{"compound": "CaLaIrGe2", "space_group": "C2/m", "method": "r²SCAN", "electrons per atom (filled shells, La 5d)": 2.2, "band centre from the Fermi level (filled shells, La 5d) [eV]": -2.36, "electrons per atom (filled shells, La 4f)": 0.2, "band centre from the Fermi level (filled shells, La 4f) [eV]": -1.72, "electrons per atom (filled shells, Ir 5d)": 8.1, "band centre from the Fermi level (filled shells, Ir 5d) [eV]": -2.76}
{"compound": "SmRhIn2", "space_group": "Cmcm", "method": "r²SCAN", "electrons per atom (filled shells, Sm 5d)": 2.1, "band centre from the Fermi level (filled shells, Sm 5d) [eV]": -2.47, "electrons per atom (filled shells, Rh 4d)": 8.5, "band centre from the Fermi level (filled shells, Rh 4d) [eV]": -2.30, "electrons per atom (filled shells, In 5s)": 1.1, "band centre from the Fermi level (filled shells, In 5s) [eV]": -6.15}
{"compound": "KCdSnBr5", "space_group": "C2/c", "method": "r2SCAN+rVV10", "electrons per atom (filled shells, K 3p)": 6.0, "band centre from the valence band top (filled shells, K 3p) [eV]": -13.24, "electrons per atom (filled shells, Cd 4d)": 10, "band centre from the valence band top (filled shells, Cd 4d) [eV]": -8.33, "electrons per atom (filled shells, Sn 5s)": 2.0, "band centre from the valence band top (filled shells, Sn 5s) [eV]": -5.05}
{"compound": "Y3Ag3TeS8", "space_group": "R-3m", "method": "r²SCAN", "electrons per atom (filled shells, S 3p)": 4.8, "band centre from the valence band top (filled shells, S 3p) [eV]": -2.61}
{"compound": "HfTa3Mn4", "space_group": "P4/mmm", "method": "r²SCAN", "electrons per atom (filled shells, Hf 5d)": 3.2, "band centre from the Fermi level (filled shells, Hf 5d) [eV]": -2.02, "electrons per atom (filled shells, Ta 5d)": 4.0, "band centre from the Fermi level (filled shells, Ta 5d) [eV]": -2.50, "electrons per atom (filled shells, Mn 3d)": 6.0, "band centre from the Fermi level (filled shells, Mn 3d) [eV]": -1.47}
{"compound": "Mn22CoC6", "space_group": "Fm-3m", "method": "r²SCAN", "electrons per atom (filled shells, Mn 3d)": 5.7, "band centre from the Fermi level (filled shells, Mn 3d) [eV]": -2.89, "electrons per atom (filled shells, Co 3d)": 7.9, "band centre from the Fermi level (filled shells, Co 3d) [eV]": -2.00, "electrons per atom (filled shells, C 2p)": 3.6, "band centre from the Fermi level (filled shells, C 2p) [eV]": -5.27}
{"compound": "TaSi", "space_group": "Immm", "method": "r²SCAN", "electrons per atom (filled shells, Ta 5d)": 4.2, "band centre from the Fermi level (filled shells, Ta 5d) [eV]": -2.36, "electrons per atom (filled shells, Si 3p)": 2.8, "band centre from the Fermi level (filled shells, Si 3p) [eV]": -3.73}
{"compound": "C24H26N6O4", "space_group": "P-1", "method": "r2SCAN+rVV10", "electrons per atom (filled shells, C 2p)": 2.7, "band centre from the valence band top (filled shells, C 2p) [eV]": -5.27, "electrons per atom (filled shells, H 1s)": 0.7, "band centre from the valence band top (filled shells, H 1s) [eV]": -5.86, "electrons per atom (filled shells, O 2p)": 4.6, "band centre from the valence band top (filled shells, O 2p) [eV]": -3.67}